a perovskite superlattice with SrTiO3 and BaTiO3 layered parallel to the (110) plane (1/1 cation-layer stacking, stress-free) was studied in DFT (LDA) (remark: not checked against measurements), where its energy of formation from the perovskites, 0.5 SrTiO3 + 0.5 BaTiO3 equals 26.9 meV per formula unit.